First-principles data

Al1 B1 O3 (Cmcm), temperature: 300
functional: Boltzmann equation in r²SCAN
avg. lattice thermal conductivity (LTC) at room temperature with the r2SCAN meta-GGA: 35.6 W/(m K)
300 K lattice thermal conductivity (LTC) in the lowest-κ direction from r2SCAN Boltzmann transport calculations: 26.64 W/(m K)
ratio of maximum to minimum directional lattice thermal conductivity at room temperature from the Boltzmann transport equation with the r2SCAN functional: 1.88
mean relative spectral width of the phonon modes at room temperature from Boltzmann transport theory at the r²SCAN level: 0.77 %
relative coherence contribution to the lattice thermal conductivity at room temperature (BTE, r2SCAN): 0.79 %

As2 Ge1 Zn1 (P-4m2), temperature: 300
functional: Boltzmann equation in r²SCAN
remark: without scattering by electrons
avg. lattice thermal conductivity (LTC) at room temperature with the r2SCAN meta-GGA: 25.7 W/(m K)
300 K lattice thermal conductivity (LTC) in the lowest-κ direction from r2SCAN Boltzmann transport calculations: 21.92 W/(m K)
ratio of maximum to minimum directional lattice thermal conductivity at room temperature from the Boltzmann transport equation with the r2SCAN functional: 1.26
lab value: As2 Ge1 Zn1 (I-42d): thermal conductivity 10.5 W/(m K) (298 K)

As1 In1 Se3 Zn3 (Pmm2), temperature: 300
functional: Boltzmann equation in r²SCAN
avg. lattice thermal conductivity (LTC) at room temperature with the r2SCAN meta-GGA: 10.6 W/(m K)
300 K lattice thermal conductivity (LTC) in the lowest-κ direction from r2SCAN Boltzmann transport calculations: 9.72 W/(m K)
ratio of maximum to minimum directional lattice thermal conductivity at room temperature from the Boltzmann transport equation with the r2SCAN functional: 1.16
mean relative spectral width of the phonon modes at room temperature from Boltzmann transport theory at the r²SCAN level: 1.19 %
relative coherence contribution to the lattice thermal conductivity at room temperature (BTE, r2SCAN): 1.01 %

C1 Mo1 (I4_1md), temperature: 300
functional: Boltzmann equation in r²SCAN
remark: without scattering by electrons; metallic, and in good metals electrons carry most of the heat; the lattice part leaves out scattering by electrons, so may be too high
avg. lattice thermal conductivity (LTC) at room temperature with the r2SCAN meta-GGA: 126.0 W/(m K)
300 K lattice thermal conductivity (LTC) in the lowest-κ direction from r2SCAN Boltzmann transport calculations: 101.72 W/(m K)
ratio of maximum to minimum directional lattice thermal conductivity at room temperature from the Boltzmann transport equation with the r2SCAN functional: 1.36